In$_3$GaP$_2$As$_2$ (Cm) (biaxially strained by +1.6% in the (010) plane) was studied in MACE-MPA-0 (machine-learned potential), where its energy relative to the unstrained cell equals 4.746 meV/atom and its mean in-plane stress, positive in tension equals 1.763 GPa. Within PBE+D3(BJ), CdGeI$_4$ (Pm) (ε = -2.25% along [010], all other strain components zero) is found to have an energy relative to the unstrained cell of 2.509 meV/atom and a uniaxial stress, positive in tension of -1.010 GPa. BaTiNi$_2$Sb$_2$ (R3m) (+2% [0001] uniaxial strain) was studied in MACE-MPA-0 (machine-learned potential), where its energy relative to the unstrained cell equals 2.205 meV/atom and its uniaxial stress, positive in tension equals 1.495 GPa. Within vdW-DF-cx, Li$_2$PbSn (P4/mmm) (-3% [110] uniaxial strain) (remark: doubtful) is found to have an energy relative to the unstrained cell of 2.688 meV/atom. Bi$_2$AlFeO$_6$ (R3) (ε = +3% along [0001], all other strain components zero) was studied in MACE-MPA-0 (machine-learned potential) (remark: not the ground state), where its energy relative to the unstrained cell equals 5.360 meV/atom and its uniaxial stress, positive in tension equals 4.448 GPa. NbVN$_2$ (P3m1) (biaxially strained by -1% in the (0001) plane) was studied in PET-OMAD-S (machine-learned potential), where its energy relative to the unstrained cell equals 3.756 meV/atom and its mean in-plane stress, positive in tension equals -6.427 GPa. Within PET-OMAD-S+D3(BJ) (machine-learned potential), NaLiSe (F-43m) (biaxially strained by -0.75% in the (001) plane) is found to have an energy relative to the unstrained cell of 0.463 meV/atom and a mean in-plane stress, positive in tension of -0.484 GPa. antifluorite Li2Te (Fm-3m) (-4.5% uniaxial strain along [001], other dimensions held) was studied in PET-OMAD-S (machine-learned potential), where its energy relative to the unstrained cell equals 6.242 meV/atom and its uniaxial stress, positive in tension equals -2.110 GPa. InGaAlP$_3$ (P3m1) (biaxially strained by +1% in the (0001) plane) was studied in GGA-PBE (remark: doubtful: it includes the strain energy of another functional's geometry), where its energy relative to the unstrained cell equals -5.308 meV/atom. Within GGA-PBE, BaSrZr$_2$O$_6$ (Imm2) (-1.2% [001] uniaxial strain) is found to have an energy relative to the unstrained cell of 1.528 meV/atom and a uniaxial stress, positive in tension of -2.701 GPa. Within GGA-PBE, Ba$_2$CaTi$_3$O$_9$ (Amm2) (biaxially strained by -1.5% in the (001) plane) is found to have an energy relative to the unstrained cell of 6.044 meV/atom and a mean in-plane stress, positive in tension of -4.990 GPa. Within SevenNet-l3i5 (machine-learned potential), YScTa$_2$O$_8$ (P2) (biaxially strained by -0.8% in the (001) plane) is found to have an energy relative to the unstrained cell of 1.260 meV/atom and a mean in-plane stress, positive in tension of -2.024 GPa. Within MACE-MPA-0+D3(BJ) (machine-learned potential), Cs$_2$Sn$_2$Cl$_3$Br$_3$ (P-4m2) (+1.2% [100] uniaxial strain) is found to have an energy relative to the unstrained cell of 0.783 meV/atom and a uniaxial stress, positive in tension of 0.561 GPa. Bi$_2$SbGaTe$_6$ (Cm) (biaxially strained by +1% in the (100) plane) was studied in rev-vdW-DF2, where its energy relative to the unstrained cell equals 1.030 meV/atom and its mean in-plane stress, positive in tension equals 0.527 GPa. Within PET-OMat-S+D3(BJ) (machine-learned potential), YAl$_5$N$_6$ (P3m1) (under biaxial strain of +4.5% in the (11-20) plane, other dimensions fixed) is found to have an energy relative to the unstrained cell of 55.31 meV/atom and a mean in-plane stress, positive in tension of 15.80 GPa. Within rigid-ion Morse (force field), Ti3GeO8 (P3m1) (+2% biaxial strain in the (11-20) plane) is found to have an energy relative to the unstrained cell of 7.313 meV/atom and a mean in-plane stress, positive in tension of 2.630 GPa. Within GGA-PBEsol, Sb$_2$WO$_6$ (Aea2) (under biaxial strain of +4.5% in the (010) plane, other dimensions fixed) is found to have an energy relative to the unstrained cell of 21.99 meV/atom and a mean in-plane stress, positive in tension of 4.229 GPa. Mg$_2$CdZnO$_4$ (P4/mmm) (biaxially strained by +1.5% in the (001) plane) was studied in LDA, where its energy relative to the unstrained cell equals 3.865 meV/atom and its mean in-plane stress, positive in tension equals 4.076 GPa. Mg$_5$ZnO$_6$ (Cmmm) (biaxially strained by -1% in the (001) plane) was studied in rigid-ion Morse (force field), where its energy relative to the unstrained cell equals 2.027 meV/atom and its mean in-plane stress, positive in tension equals -3.528 GPa. Within MACE-MPA-0 (machine-learned potential), Rh$_3$Si$_2$ (P-3m1) (under biaxial strain of +2% in the (0001) plane, other dimensions fixed) is found to have an energy relative to the unstrained cell of 16.02 meV/atom and a mean in-plane stress, positive in tension of 8.669 GPa. MoW$_2$O$_9$ (Cmmm) (+1.5% [001] uniaxial strain) was studied in r²SCAN, where its energy relative to the unstrained cell equals 5.818 meV/atom and its uniaxial stress, positive in tension equals 8.138 GPa. TiPtSi (Pnma) (biaxially strained by +1% in the (001) plane) was studied in MACE-MPA-0 (machine-learned potential), where its energy relative to the unstrained cell equals 2.655 meV/atom and its mean in-plane stress, positive in tension equals 2.764 GPa. Within MACE-MPA-0 (machine-learned potential), a two-dimensional crystal of H$_2$MnO$_2$ (biaxial strain ε$_∥$ = -1%) is found to have an energy relative to the unstrained cell of 1.166 meV/atom and a mean in-plane stress, positive in tension of -0.962 N/m. Within SevenNet-l3i5 (machine-learned potential), a two-dimensional crystal of SnGe$_3$Se$_4$ (biaxial strain ε$_∥$ = -0.8%) is found to have an energy relative to the unstrained cell of 0.735 meV/atom and a mean in-plane stress, positive in tension of -0.347 N/m.